compound	symmetry	case	functional	remark	result
Fr$_2$Na$_3$I$_5$	C2/m	substitutional Mg on the Na site (Mg$_\text{Na}$) (6-fold site), 1/9 substitution	HSE	doubtful: differences from other cells or methods may come from unequal k-meshes, smearings or other settings	max. atomic spin moment m$_s$ 0.183 μB
PbBiO$_2$F	P2$_1$/m	(100) facet, 12.3-Å-thick slab	rVV10	doubtful: it includes the strain energy of another functional's geometry	surface energy σ 0.5 J m⁻²